Simulation summary

Formula, Space group, System, Functional, Remark, Result
Mo2S3Te, C2/m, -, r2SCAN+D3(BJ), -, formation energy -0.85 eV/atom
HgZn4S3Se2, Imm2, "neutral Zn vacancy (site 4 of 4), 30-atom cell, from the pure elements", r2SCAN+rVV10, -, formation energy 4.08 eV
MgRh2Al, Fm-3m, "neutral point defect V_Mg, 32-atom cell, from the pure elements", DFT-LDA, doubtful: it includes the strain energy of another functional's geometry, formation energy 3.34 eV
PtTe, P4_2/mmc, "(1 0 1) facet, 10.2 Å film", HISS, -, electron affinity 4.76 eV
Ta2Mo5, R-3m, "neutral point defect V_Mo (next to 10 Mo and 4 Ta), 28-atom cell", r2SCAN meta-GGA, doubtful: the result may have an error that comes from the set-up or the analysis, mean outward shift of the defect site's first shell of neighbours -0.024 Å
Ti2Ag, I4/mmm, "Au substituting for Ti, 1 in 18", r2SCAN+SOC, doubtful: it includes the strain energy of another functional's geometry, substitution energy -0.21 eV
Hf3Co7Ni2, C2/m, -, vdW-DF-cx, -, density of states within about 0.4 eV of the Fermi level 1.227 states/eV per atom; spin polarisation near the Fermi level -27.40 %; largest spin moment on one atom 0.902 μB
Sr3Pd3Si, P-1, "neutral point defect V_Sr (next to 5 Pd and 3 Si), 28-atom cell, from the pure elements", DFT (PBEsol), -, formation energy 2.30 eV
Pb7SnS8, P1, -, DFT (PBEsol), -, lattice constant a 8.308 Å; lattice constant b 8.319 Å; lattice constant c 11.80 Å
AuInBi, P6_3mc, "(11-20) facet, 4.5 Å film", r2SCAN meta-GGA, -, surface energy 0.52 J/m2
Ba2Cu4SnGe3, P-4m2, "neutral Ge vacancy (4-fold site), 30-atom cell", r2SCAN meta-GGA, -, mean outward shift of the defect site's first shell of neighbours 0.216 Å; largest shift of a host atom 0.243 Å
BaRhB, P4/nmm, "point defect Ag_Rh, 1 in 8", HSE06 hybrid DFT, -, density of states within about 0.4 eV of the Fermi level 0.502 states/eV per atom
NiAs-type TiSe, P63/mmc, "Mo substituting for Ti, 1 in 18", SevenNet-0 (machine-learned potential), -, substitution energy 1.60 eV
In3GaSeS3, Pm, "neutral point defect V_In (next to 1 In, 2 S and 1 Se), 32-atom cell", v2-sregTM, -, net spin moment of the cell 1.001 μB; largest spin moment on one atom 0.387 μB
ScAu5, C2/m, -, MS1, -, calculated band gap 0.00 eV
Sr3Al3SiGeNbO14, P3, -, HSE06 hybrid DFT, -, onset of strong absorption (10 per μm) 5.642 eV; reflectance at 589 nm 7.680 %; refractive index at 589 nm 1.767; extinction coefficient at 589 nm 0.000; refractive index at 193 nm 1.969; extinction coefficient at 193 nm 0.406